Computed values

| Crystal | System | Functional | Remark | Fermi level position above the Al₀.₂₅Ga₀.₇₅N VBM where the stable charge state changes between +3 and +2 [eV] | Thermodynamic transition level (+3/+2), energy below the conduction band edge of Al₀.₂₅Ga₀.₇₅N [eV] | (+3/+2) charge transition level above the a-Al₂O₃ VBM [eV] | Trap level (+3/+2) below EC of a-Al₂O₃ [eV] |
|---|---|---|---|---|---|---|---|
| N vacancy close to the Al₀.₂₅Ga₀.₇₅N(0001)/Al₂O₃ interface | Al₂O₃ on Ga-face Al₀.₂₅Ga₀.₇₅N(0001), interface 1, 1.5 Å deep in the Al₀.₂₅Ga₀.₇₅N, 1 Al + 3 Ga neighbours | HSE06 | one site in one model; a metastable level; the defect moves or rebonds away from this site; a lower state of another sort isn't counted; not converged with the cell's size; this method missed its lab check | 1.67 | 2.05 | 1.89 | 3.55 |